r²SCAN gives Ti$_{4}$Re$_{2}$O (No. 227) a bulk modulus of 213 GPa.
r²SCAN gives RbZrTi$_{4}$NbSi$_{10}$Sb$_{2}$ (No. 44) a magnetic moment of 0.00 μB/atom.
r²SCAN gives MnCu$_{3}$P$_{2}$ (No. 166) a formation energy of -0.13 eV/atom.
HSE predicts that Rb$_{2}$Zn$_{2}$O$_{3}$ (No. 12) has a computed band gap of 3.02 eV.
r²SCAN predicts that BaW$_{3}$N$_{6}$ (No. 189) has a volume of 14.9 Å³/atom.
r²SCAN gives the neutral Ca vacancy in Ca$_{2}$Ir$_{2}$Sn (No. 15) a change of the net moment by a vacancy of 0.00 μB.
an optimally tuned hybrid (PBE-based) gives Ag4PbHgZn4(AsO4)6 (C2) a tuned share of exact exchange at short range of 43.0 % and a spread of the Wannier function that it's tuned on of 0.92 Å².
r²SCAN predicts that Cd6AuScZrTi7O24 (R3) has a density of 6.01 g/cm³ and a cohesive energy of 5.63 eV/atom.
r²SCAN gives V$_{3}$MoN$_{5}$ (No. 186) a volume of 8.8 Å³/atom.
r2SCAN+rVV10 gives the InSn$_{2}$Te$_{2}$I (010) surface (No. 63) a surface energy of 0.24 J/m2.
r2SCAN+rVV10 gives Cd14GeTe16 (P-42m) a shear modulus of 13 GPa and a Young's modulus of 36 GPa.
r2SCAN+rVV10 gives NaTa6Ni30Cu6Te6 (Cmmm) a magnetic moment of 0.00 μB/atom.